First-principles data

| Crystal | Space group | Functional | Shortest Pa–N bond length [angstrom] | Shortest Pa–Sb bond length [angstrom] |
|---|---|---|---|---|
| Pa2SbN2 | I4/mmm | r²SCAN | 2.29 | 3.37 |